Simulation summary

The band of the Mo-N stretch of N bonded to two C and Mo (mixed with the skeletal bend at C bonded to three C and N; the lower in wavenumber of 2 such; one mode per cell) at the reacting site after the step N-H* + Mo(NtBu)2(NMe2)2 → N-Mo(NtBu)2(NMe2)* + HNMe2 on β-Si$_3$N$_4$(0001) functionalized with NH$_2$ at 6.0/nm² and NH at 6.0/nm² (cell covering 1.5 square nanometres) was studied in DFT-PBEsol (remark: the product may have lower forms), where its mean bond distance of the stretching bonds equals 1.961 Å.
Within rev-vdW-DF2, the band of the O-H stretch of OH bonded to Si (one mode per cell) at the reacting site after the step O-HfBr3* + H → O-HfBr2* + HBr (earlier: HfBr4 binds at O-H and loses Br as HBr) on low-cristobalite SiO$_2$(101) (single-silanol coverage: 4.9 nm⁻²) (cell covering 1.6 square nanometres) (remark: the product may have lower forms) is found to have a mean bond distance of the stretching bonds of 0.972 Å.
Within DFT-PBEsol, the band of the C-C stretch of CH bonded to two C and Ru (the 3rd highest in wavenumber of 5 such; one mode per cell) at the reacting site after the step RuCp2 → Ru(C5H5)* + C5H5* on pristine Ru(0001) slab (cell covering 1.0 square nanometres) (remark: the product may have lower forms) is found to have a mean bond distance of the stretching bonds of 1.428 Å.
Within r2SCAN+rVV10, the band of the O-H stretch of hydrogen-bonded OH bonded to Si (one mode per cell) at the reacting site after the step O-SiH3* + H2O → O-SiH2(OH)* + H2 (earlier: SiH3(NiPr2) binds at O-H and loses NiPr2 as HNiPr2) on amorphous InGaZnO$_4$ slab bearing 6.9 OH per square nanometer of surface (cell covering 1.2 square nanometres) (remark: one small patch, and a learned potential made the glass; the product may have lower forms) is found to have a mean bond distance of the stretching bonds of 0.998 Å, a bond-projected interatomic force constant in Cartesian coordinates of 33.2 eV/Å² and a d$_{HB}$(H···O) of 1.61 Å.